Formula, System, Method, Remark, Fermi energy E_F above the conduction-band minimum (CBM) [eV]
Zn2SnO4 (P4122) with In at 1.5×10²¹ cm⁻³ on 6.25% of Zn sites, "ordered array of neutral impurities, 6 nearest-neighbor O, pure host's r2SCAN lattice, local symmetry 2, spin-orbit coupling neglected", HSE06 on r2SCAN geometries, "not checked against measurements; another form is close in energy, and other methods may prefer it", 1.435
F-43m AlP host with selenium incorporated at 1.56% of the phosphorus lattice positions (3.8×10²⁰ cm⁻³), "neutral dopants on a regular lattice, r2SCAN cell of the dopant-free crystal, SOC off", r²SCAN, not checked against measurements, 0.225
"MgZnO2 (Pmc2₁) with 1.56% Cl on the O site, 6.6×10²⁰ Cl atoms/cm³", "ordered alloy, periodic array of neutral dopants, site beside 2 Mg and 2 Zn, at the undoped r2SCAN lattice, site symmetry m, no spin-orbit coupling", TASK on r2SCAN geometries, "not checked against measurements; another form is close in energy, and other methods may prefer it", 0.679
"In2O3:Br (Ia-3, [Br] = 9.5×10²⁰ cm⁻³, 2.08% of O sites)", "neutral dopants on a regular lattice, r2SCAN cell of the dopant-free crystal, SOC off", r²SCAN, not checked against measurements, 1.200